Simulation summary

According to HSE12s+SOC, ordered ReTiS₁.₅Te₂.₅ (P3m1) has a calculated band-gap energy of 0.00 eV.
At the sX-LDA level, SnHgSrBa (F4̄3m) shows a calculated band-gap energy of 0.21 eV.
At the MVS level, InIrNbLi (F4̄3m) shows a calculated band-gap energy of 0.64 eV.
At the hybrid DFT (HSE06) level, SnZnNa₂Cl₆ (R3) (constrained to the Na₂CdSnCl₆ lattice) shows a calculated band-gap energy of 3.65 eV.